Computed values

monoclinic IrNiCu$_{5}$ (Cm, no. 8) / GGA-PBEsol / density of states within about 0.2 eV of the Fermi level 0.597 states/eV per atom
rhombohedral Cd$_{5}$Zn$_{2}$S$_{6}$Se (R3m, no. 160), -1% [0001] uniaxial strain / PET-OMAD-S (machine-learned potential) / energy relative to the unstrained cell 0.541 meV/atom / uniaxial stress, positive in tension -0.750 GPa
tetragonal Ti$_{8}$Cr (I4/mmm, no. 139) / BEEF-vdW / volume 17 Å³/atom
hexagonal ZnCN$_{2}$ (P6$_{3}$/mmc, no. 194) / HSE06 / computed smallest direct gap 3.222 eV
Zr3Ti2VCu2 (C2) / HSE06 / density of states within about 0.2 eV of the Fermi level 0.428 states/eV per atom / spin polarisation near the Fermi level 0.29 % / largest spin moment on one atom 2.334 μB
orthorhombic Hf$_{2}$Zn$_{3}$Al$_{3}$ (Pmmm, no. 47) / r²SCAN / density of states within about 0.2 eV of the Fermi level 0.256 states/eV per atom
trigonal LaAu$_{2}$CdGa$_{2}$ (P$\bar{3}$m1, no. 164), uniaxial [0001] strain of +3%, laterally clamped / r²SCAN (remark: doubtful) / energy relative to the unstrained cell 5.024 meV/atom
trigonal TiV$_{3}$Pb$_{2}$Ge$_{2}$ (P3m1, no. 156) / LDA / computed band gap 0.0 eV
monoclinic LuGaCl$_{6}$ (C2, no. 5) / rev-vdW-DF2 (remark: without LO-TO splitting) / highest zone-center phonon frequency 276 cm-1
hexagonal H$_{4}$NiNBr$_{3}$ (P6$_{3}$, no. 173) / HSE06 / net magnetic moment 0.2 μB/atom
triclinic C$_{6}$H$_{4}$F$_{8}$N$_{2}$O$_{6}$ (P$\bar{1}$, no. 2), -1.5% [100] uniaxial strain / rVV10 / energy relative to the unstrained cell 0.196 meV/atom / uniaxial stress, positive in tension -0.345 GPa
La4AlSiNO8 (P21/c) / GGA-PBEsol / formation energy -3.2 eV/atom